Q: What does HSEsol give for a magnesium divacancy in cubic magnesium oxide (MgO) [Fm-3m] (lowest-energy configuration for each charge state) (remark: the pair may not be bound; not checked against measurements)?
A: The V_rel (q = -3, EF = VBM) is 10.2 Å^3 and the relaxation volume for q = -3, EF at the CBM is -20.3 Å^3.

Task: estimate the LAK result for cubic Pd-Al compound PdAl2 [Fm-3m] (r2SCAN-optimized geometry).
Answer: areal ballistic conductance for transport normal to the (001) plane 0.964 ×10¹⁵ S/m², areal ballistic conductance for transport normal to the (110) plane 0.925 ×10¹⁵ S/m² and areal ballistic conductance for transport normal to the (111) plane 0.975 ×10¹⁵ S/m²

Q: What does PBE0-D3(BJ)//ωB97X-D3(BJ) give for the exchange reaction HfCl4(g) + Zn(C2H5)2(g) → Hf(C2H5)Cl3(g) + Zn(C2H5)Cl(g) (remark: not checked against measurements; the saddle lies below the separated products; part of the path wasn't followed, so the barrier may be higher)?
A: The enthalpy of activation at 298 K measured from the separated reactants along the singlet path is -24.1 kJ mol⁻¹.

Q: What does ωB97M-V//ωB97X-D3(BJ) give for the gas-phase EI fragmentation GaCl(NH3) + e⁻ → [Ga(NH3)]⁺ + Cl + 2e⁻ (remark: not checked against measurements)?
A: The thermodynamic energy threshold E_thr at 0 K is 9.74 eV.

Q: What does ωB97M-V//PBE0-D3(BJ) give for the gas-phase reaction RuO2 → RuO + O (remark: not checked against measurements; spin-orbit coupling is treated only roughly)?
A: The reaction enthalpy at 298 K is 514.5 kJ mol⁻¹.

Q: What does r2SCAN molecular dynamics give for one impact of a neutral 15 eV Ar atom on Cl-terminated Si(100)-(2×1) (one Cl per dimer atom) (incident along the normal, aimed at a point 0.1 Å from the middle of the widest gap between the top atoms, on a line that passes 1.90 Å from Si 1.2 Å below the top and 0.15 Å from Si 2.5 Å below the top, slab at 0 K, depths below the host's highest atom, negative above it) (remark: the total energy wasn't well conserved; one trajectory, not a mean)?
A: The potential energy gain after 1.3 fs is -0.03 eV, the potential energy gain after 8.9 fs is 0.03 eV, the potential energy gain after 16.6 fs is 0.36 eV, the potential energy gain after 24.4 fs is 1.05 eV, the potential energy gain after 32.3 fs is 1.49 eV and the potential energy gain after 40.4 fs is 1.13 eV.

Task: estimate the r2SCAN+rVV10 result for a free-standing α-Al2O3(0001) thin film (corundum, R-3c, 8 cation layers) (hkl in the 4.8 × 4.8 × 13.0 Å cell setting, 1 H2O/20 Å² adsorbed on each face) (remark: the same calculation in HSE06 missed its lab check; sensitive to the arrangement of H; the k-mesh can miss a band edge).
Answer: average bulk-referenced IP of the two surfaces 7.81 eV

Q: What does r²SCAN give for an interstitial F atom in hexagonal titanium (Ti) [P63/mmc] (energetically preferred site, F with 6 neighboring Ti)?
A: The QTAIM atomic charge q(F) is -0.91 e and the QTAIM atomic basin volume of F is 8.7 Å^3.

Task: estimate the r²SCAN result for a Ga atom (neighbours O at 1.87, 1.90, 1.91 and 1.94 Å; nearest metal Ga at 2.69 Å; 1.67 Å from the defect) at an O vacancy (charge +1; the missing O was bonded to 2 Ga; nearest metals Ga at 1.7 Å, Ga at 1.9 Å, Ga at 3.0 Å, Ga at 3.5 Å and Ga at 3.6 Å) in amorphous Ga2O3 (remark: a learned potential made the glass; this form is never the stable one in HSE06).
Answer: l = 0 component of the spin population in the atom's PAW augmentation sphere 0.008 electrons, on-site p spin magnetisation within the PAW radius 0.018 electrons and net spin of d character in the atom's projector augmented-wave sphere 0.010 electrons

Q: What does rev-vdW-DF2//r2SCAN+rVV10 give for the ligand transfer F* + SiCl(CH3)3 → Cl* + SiF(CH3)3, which hands Cl to a top Zr atom (originally bonded to 6 F) on beta-ZrF4 (100) (1.54 nm^2 surface supercell) (remark: not checked against measurements)?
A: The pre-reaction adsorption energy, negative for a bound state is -0.82 eV, the ΔEr from isolated reactants to desorbed products is -0.08 eV, the reaction energy from the separated reactants to the adsorbed products, before desorption is -0.73 eV and the ΔE_des of the gaseous product is 0.65 eV.

Task: estimate the rev-vdW-DF2 result for SiFI/C54-TiSi2(131) (Si/Ti-terminated, axis convention a < b < c) (remark: some starts fell apart, so it may be short-lived).
Answer: d_min(F–Ti), adsorbate F to surface Ti 2.17 Å, shortest Si(adsorbate)–Si(surface) bond length 2.33 Å, d_min(Si–Ti), adsorbate Si to surface Ti 2.75 Å, d_min(I–Ti), adsorbate I to surface Ti 2.90 Å, internal F-Si bond length of the adsorbate 1.78 Å and internal Si-I bond length of the adsorbate 2.66 Å

Task: estimate the r2SCAN-D4//ωB97X-D3(BJ) result for the gas-phase dissociative electron attachment e⁻ + MoMeF5 → MoMeF4⁻ + F (remark: not checked against measurements).
Answer: thermodynamic energy threshold E_thr at 0 K 1.16 eV

Task: estimate the ωB97M-V//ωB97X-D3(BJ) result for the gas-phase dissociation SiMe3(NHtBu)⁺ → SiMe2(NHtBu) + CH3⁺ (remark: not checked against measurements).
Answer: D(0 K) 5.85 eV

Task: estimate the r²SCAN result for an O atom (bonded to 3 In and 1 Ga; 3.48 Å from the defect) at an O vacancy (charge 0; the missing O was bonded to 1 In, 1 Ga and 1 Zn; nearest metals Zn at 1.7 Å, Ga at 1.7 Å, In at 2.5 Å, Ga at 2.6 Å and In at 2.9 Å) in amorphous InGaZnO4 (remark: not checked against measurements; a learned potential made the glass; includes a lasting rearrangement of the glass; with the core hole its sign may differ).
Answer: O 1s binding energy shift in the initial-state approximation, relative to the O mean in the pristine film 0.23 eV and initial-state oxygen 1s core-electron binding energy minus that of the same atom without the defect 0.04 eV

Q: What does rev-vdW-DF2 give for SiN(CH3)2* on Si-terminated NiSi2(111)?
A: The d_min(N–Si), adsorbate N to surface Si is 1.94 Å, the d_min(Si–Ni), adsorbate Si to surface Ni is 2.45 Å, the shortest Si(adsorbate)–Si(surface) bond length is 2.46 Å, the internal C-N bond length of the adsorbate is 1.49 Å and the internal N-Si bond length of the adsorbate is 1.99 Å.

Task: estimate the rev-vdW-DF2 result for COOH(ads) → CO(ads) + OH(ads) on hexagonal MoSi2(10-11) (Si termination) (remark: not checked against measurements; the surface itself rearranges).
Answer: ΔEr (each adsorbed species calculated separately) -0.99 eV

Q: What does r2SCAN+rVV10 give for wurtzite Al0.67Sc0.33N with B on 8.33% of the cation sites ((0001) film at -3% biaxial strain, one quasi-random Al28Sc16B4N48 cell, uniform polarization reversal through the layered hexagonal structure) (remark: this method missed its lab check; real films switch at far lower fields)?
A: The ideal coercive field from the steepest point of the switching energy profile, forward is 31.4 MV/cm and the Ec,int from the path's maximum slope, backward direction is 29.9 MV/cm.

Task: estimate the r2SCAN+SOC result for AuCu3-type LuPd3 (r2SCAN-optimized geometry).
Answer: ρ₀λ figure of merit in the constant-mean-free-path approximation 13.5 ×10⁻¹⁶ Ω m²

Task: estimate the PBEsol result for monolayer GeS (SnS type) (biaxial strain ε = +2%, relaxation started from a polar configuration) (remark: not checked against measurements).
Answer: lattice constant along the armchair direction 4.112 Å, zigzag lattice constant 3.811 Å, out-of-plane distance Δz between the two surface atomic planes 2.43 Å, in-plane polar displacement of the cations along the armchair (AC) direction 0.408 Å, in-plane component of the 2D polarization 375 pC/m and metal-ion effective charge averaged over its polar off-centering 4.5 e

Task: estimate the HISS result for Ru substituting for Zr in monoclinic zirconia (spin magnetic moments of 1 and 0 μB in charge states -3 and -4, respectively, metastable in charge state -4) (remark: one charge is never the lowest (negative U); it has rearranged away from the named sites; the host also self-traps holes; such values missed their lab check).
Answer: vertical emission energy for radiative capture of a hole by the defect in charge state -4 4.97 eV

Task: estimate the ωB97M-V//r2SCAN+rVV10 result for tetrakis(dimethylamido)hafnium adsorbed on a full inhibitor layer of trichloro(propyl)silane (bound by Si(nPr)Cl3 + H* → SiC3H7Cl2* + HCl; 2.5 per nm²) on amorphous HfO2 with 6.7 OH per nm² (1.19 nm² cell) (remark: not checked against measurements; one patch of a glass that a learned potential made).
Answer: molecular adsorption energy (negative if bound) -1.06 eV

Task: estimate the PBEsol with a finer k-mesh on r2SCAN+rVV10 geometries result for WZ Ga0.67Sc0.33N(0001) between Mo-terminated MoN(0001) plates with no voltage across them (8 cation planes thick, ordered alloy with zigzag chains of the rarer cation, NiAs-type MoN strained to fit the film, single domain) (remark: the same calculation in r2SCAN+rVV10 missed its lab check; an interface reacted; includes any change in the interface's bonding).
Answer: ferroelectric modulation of the electron barrier height (polarisation away from minus towards the electrode) 0.01 eV

Task: estimate the r²SCAN result for Ti segregant at the N-terminated Ru(0001)/TiN(111) coincidence interface (solute at an Ru site, 0.8 Å from the interface plane, 1.01 nm² of interface per solute atom, matching 16:13 surface unit cells, rotated 13.9°, TiN at 0.3% and 0.3% strain) (remark: not checked against measurements; an idealized interface, with no sites tried inside the TiN).
Answer: solute binding energy relative to a substitutional site in bulk Ru, negative if bound -2.16 eV

Task: estimate the r2SCAN+rVV10//rev-vdW-DF2 result for the reaction Si2H6* → SiH3SiH2* + H* on Mo(111) (remark: not checked against measurements).
Answer: ΔEr (each adsorbed species calculated separately) -1.79 eV